DFT-PBEsol predicts that La2InN (space group #63) has a K0 of 72 GPa. r2SCAN+U gives Li5MoBr8 (space group #65) a K0 of 21 GPa. r2SCAN+rVV10 gives ScInS3 (space group #70) a K0 of 56 GPa. r2SCAN+rVV10 predicts that NaInTe2 (space group #122) has a K0 of 20 GPa.